[GGA-PBEsol] NbMo3N4 (space group P-6m2), -1% biaxial strain in the (10-10) plane: average volume per atom = 9.9 Å³/atom
[HSE] MgPbO3 (space group R3c, no. 161): calculated electronic band gap = 2.03 eV
[r²SCAN] Cu4ICl3 (space group P-43m), -3% biaxial strain in the (111) plane, other dimensions held (remark: without LO-TO splitting): highest-frequency Γ mode without LO–TO splitting = 258 cm^-1
[PBE0@PBE] RbH2PO3Te (space group Cm, no. 8): calculated electronic band gap = 4.69 eV